- AgNa2YCl6 (R3, rhombohedral): LDA electron effective mass m* 0.97 m0
- RbHgAlF6 (P312): r2SCAN electron effective mass m* 0.84 m0
- K3Cu2AgC6 (C2/m, monoclinic): PBEsol (remark: doubtful: it relaxed to a cell whose proportions differ from the given one's by over 8%) electron effective mass m* 0.53 m0
- AcLaTl2SeS3 (Pm, monoclinic): PBEsol (remark: doubtful) electron effective mass m* 0.95 m0
- AgNa2BiBr6 (R3, rhombohedral): PBEsol electron effective mass m* 0.73 m0
- MgAl2GeO6 (R3, rhombohedral): TASK electron effective mass m* 0.51 m0
- BeHg3S4 (I-42m, tetragonal): r²SCAN+D3(BJ)-ATM electron effective mass m* 0.11 m0
- SnHfO3 (R3m): r²SCAN+rVV10 electron effective mass m* 0.39 m0
- In2BAlSb2P2 (P1, triclinic): r2SCAN (remark: doubtful) electron effective mass m* 0.20 m0
- Mg4BrClI6 (Cm, monoclinic): LDA electron effective mass m* 0.33 m0
- CsRbLi2Hg2Se4 (Cmm2, orthorhombic): r2SCAN electron effective mass m* 0.42 m0
- CaGeF4 (Amm2): PBEsol electron effective mass m* 0.57 m0